Q: What does r²SCAN+rVV10 with HSE06 band edges give for the Fe3Al(111)/Ge4As2Te7(0001) interface (remark: this method failed a lab check: a barrier's change between two metals on one substrate)?
A: The hole barrier is 0.0799 eV.

Task: estimate the r²SCAN with HSE06 band edges result for amorphous Al2O3 with a LaTl metal gate (remark: a learned potential made the glass; doubtful).
Answer: hole barrier 4.96 eV

Task: estimate the r²SCAN with HSE06 band edges result for amorphous Al2O3 with a MnRu metal gate (remark: a learned potential made the glass; doubtful).
Answer: hole barrier 4.08 eV

Task: estimate the r²SCAN+rVV10 with HSE06 band edges result for the Zr(10-11)/PbSe(100) interface, coincidence cell 3 (remark: this method failed a lab check: a barrier's change between two metals on one substrate).
Answer: hole barrier 0.240 eV

Q: What does r²SCAN with hybrid band edges give for the amorphous Al0.9Nb0.1O1.6/4H-SiC heterojunction (remark: a learned potential made the glass)?
A: The hole barrier is 3.06 eV.

Task: estimate the r²SCAN with HSE06 band edges result for amorphous HfO2 with a V metal gate (remark: a learned potential made the glass; doubtful).
Answer: hole barrier 4.12 eV

Task: estimate the r²SCAN with HSE06 band edges result for Y3Ti on amorphous Al2O3 (remark: a learned potential made the glass; doubtful).
Answer: hole barrier 4.97 eV

Q: What does r²SCAN with HSE06 band edges give for amorphous Al2O3 with a BaW metal gate (remark: a learned potential made the glass; doubtful)?
A: The hole barrier is 5.04 eV.